In the lab, the (001) surface of Fe (Im-3m) shows a work function of 4.68 eV (bcc, single crystal, (001) face). When a (001)-oriented surface of bcc iron (d_slab = 4.2 Å) is calculated with GGA-PBE, the workfunction is 3.49 eV. When a (101)-oriented surface of L10 PdPt (d_slab = 9.0 Å) is calculated with GGA-PBEsol, the workfunction is 5.60 eV.